Simulation summary

| Formula | Symmetry | System | Method | Remark | Result |
|---|---|---|---|---|---|
| wurtzite aluminium nitride | P6_3mc, no. 186 | Hf_Al-Si_Al pair, charge -1, spin 1/2, about Cs symmetry, nucleus: N with 1 Si at 1.85 Å, 3 Al at 1.86 to 1.93 Å and 1 Hf at 2.93 Å, 2.93 Å from the atom with the most spin | r2SCAN on HSE06 geometries | in a test radical the isotropic part was over 25% off the all-electron value | ¹⁴N isotropic hyperfine coupling constant 6.43 MHz; dipolar hyperfine coupling T of ¹⁴N (A∥ = A_iso + 2T) 1.30 MHz |
| Aurivillius-phase SrBi2Ta2O9 | Cmc21 | Na on Sr's site | r2SCAN | - | sodium Bader net charge at a total defect charge of +1 0.90 e; sodium Bader net charge at a total defect charge of -1 0.90 e |
| reaction Ru(EtCp)2* → Ru(EtCp)* + (EtCp)* on Ru(10-15) | - | - | harmonic transition-state theory on rev-vdW-DF2 | this method missed its lab check on barriers; an adsorbate's ring lies on the surface, and has nearly left its metal | log10 of the forward rate coefficient in s⁻¹ at 200 °C 11.9; log10 of the forward rate coefficient in s⁻¹ at 300 °C 12.0; log10 of the forward rate coefficient in s⁻¹ at 400 °C 12.1; log10 of the reverse rate coefficient in s⁻¹ per surface site at 300 °C, for unit coverages of the reacting species -7.3 |
| monoclinic hafnium(IV) oxide | - | Sr_Hf-Zr_Hf pair, charge -1, spin 1/2, about C1 symmetry, nucleus: Zr with 7 O at 1.94 to 2.29 Å, part of the defect, 3.84 Å from the atom with the most spin | DD-PBE0 on HSE06 geometries | the isotropic part is numerically unsure by about 3 MHz; the isotropic part lacks core polarization | ⁹¹Zr Fermi contact term A_iso 0.09 MHz |